First-principles data

Within hybrid DFT (HSE06), Pb3As2O8 (space group P21/c, no. 14) is found to have a calculated smallest direct band-gap energy E_g,dir of 4.74 eV, a theoretical density of 7.23 g/cc and a ΔE vs. competing phases of 14 meV atom⁻¹. As measured, Pb3As2O8 (P21/c) has a density of 7.8 g/cm³.
Within r2SCAN+rVV10, VCdO3 (space group Pnma, no. 62) is found to have a calculated smallest direct band-gap energy E_g,dir of 0.96 eV.
CsAuSiS3 (space group C2/m) was studied in hybrid DFT (HSE06), where its calculated smallest direct band-gap energy E_g,dir equals 3.20 eV and its calculated band gap with SOC equals 2.78 eV.
Cd4TeS3 (space group I-42m) was studied in hybrid DFT (HSE06), where its calculated smallest direct band-gap energy E_g,dir equals 1.82 eV.
Within hybrid DFT (HSE06), Sc2TeSe2 (space group Immm, no. 71) is found to have a calculated smallest direct band-gap energy E_g,dir of 2.09 eV.
ordered Mg0.4Cd0.6Te0.2S0.8 (space group Cmc21, no. 36) was studied in hybrid DFT (HSE06), where its calculated smallest direct band-gap energy E_g,dir equals 2.53 eV.
Within hybrid DFT (HSE06), BeCsF3 (space group Pnma, no. 62) is found to have a calculated smallest direct band-gap energy E_g,dir of 9.23 eV.
Within r2SCANh, InKO2 (space group R-3m, no. 166) is found to have a calculated smallest direct band-gap energy E_g,dir of 3.81 eV, a calculated band gap with SOC of 3.67 eV, a theoretical density of 5.38 g/cc and a ΔE vs. competing phases of -117 meV atom⁻¹.
Within B3LYP, Sn2BeMgAs4 (space group I-4, no. 82) is found to have a calculated smallest direct band-gap energy E_g,dir of 1.36 eV, a calculated band gap with SOC of 1.24 eV, a theoretical density of 4.60 g/cc and a ΔE vs. competing phases of 23 meV atom⁻¹.
Within hybrid DFT (HSE06), AuRbS3 (space group C2/c, no. 15) is found to have a calculated smallest direct band-gap energy E_g,dir of 2.95 eV.
Ba2TeF2 (space group I4/mmm, no. 139) was studied in hybrid DFT (HSE06), where its calculated smallest direct band-gap energy E_g,dir equals 3.20 eV.
ordered Cd0.5Zn0.5Te (space group I-42d, no. 122) was studied in hybrid DFT (HSE06), where its calculated smallest direct band-gap energy E_g,dir equals 1.88 eV and its calculated band gap with SOC equals 1.59 eV.
Within PBE0, HfMgO3 (space group R-3, no. 148) is found to have a calculated smallest direct band-gap energy E_g,dir of 7.54 eV, a calculated band gap with SOC of 7.51 eV, a theoretical density of 7.25 g/cc and a ΔE vs. competing phases of 56 meV atom⁻¹.
Within hybrid DFT (HSE06), Ta2LaSbO9 (space group Cmcm, no. 63) is found to have a calculated smallest direct band-gap energy E_g,dir of 4.63 eV.
Within DFT (r2SCAN), CdSiAsP (space group Cc, no. 9) is found to have a calculated smallest direct band-gap energy E_g,dir of 1.46 eV.
CaTlCsO3 (space group Cmcm, no. 63) was studied in r2SCAN0, where its calculated smallest direct band-gap energy E_g,dir equals 3.74 eV, its theoretical density equals 6.48 g/cc and its ΔE vs. competing phases equals 6 meV atom⁻¹.